Computed values

crystal & space group & case & theory & remark & result \\
\hline
LaZr3N5 & C2/m & - & r²SCAN & - & volume 13.6 Å³/atom \\
ZnHfO$_3$ & R3c & - & r²SCAN & - & volume 11.5 Å³/atom \\
ScNiSi & Pnma & (101) surface, no spin & r²SCAN & - & surface energy 1.51 J/m2 \\
LiYO$_2$ & P6$_3$/mmc & - & HSE & - & net magnetic moment 0.00 μB/atom \\
NdCuO$_3$ & Pbcm & - & HSE & 4f levels left out & theoretical band gap 2.42 eV \\
CuSe & Cmcm & - & r²SCAN & - & net magnetic moment 0.00 μB/atom \\
Ba$_6$ZnSnO$_2$ & Imm2 & - & r²SCAN & - & largest atomic moment 0.25 μB; magnetisation 0.00 T; size of the spin polarisation at Fermi level 0.00 %; lead of parallel spins over the best other order -6 meV per magnetic atom \\
MAX-phase Zr$_2$InN & - & (10-11) slab & r²SCAN & - & work function 3.81 eV \\
HfTiC2 & R-3m & - & r²SCAN & - & density 9.17 g/cm³; energy above competing phases 47 meV/atom; cohesive energy 7.55 eV/atom; states at Fermi level 0.12 per eV per atom \\
MgMnN2 & I-42d & (112) surface & r²SCAN & - & surface energy 1.31 J/m2 \\
Ta$_2$CBi$_2$ & R-3m & - & r2SCAN+rVV10 & - & volume 20.7 Å³/atom \\
TiNiCu$_2$ & Pmmn & - & r2SCAN, from the Fermi surface & - & mean plasma frequency 3.72 eV \\
Cr$_2$B$_9$P$_{13}$ & Amm2 & - & r²SCAN & - & density 3.38 g/cm³; energy above competing phases 77 meV/atom; cohesive energy 4.84 eV/atom \\
LaNiPb$_3$ & Cmmm & - & r²SCAN & - & formation energy -0.34 eV/atom \\
Zn$_2$AuAlSe$_4$ & R-3m & (11-23) slab & r²SCAN & - & surface energy 0.43 J/m2 \\
Pb$_2$ZnSi$_2$O$_7$ & C2/c & - & r²SCAN & - & theoretical band gap 3.69 eV \\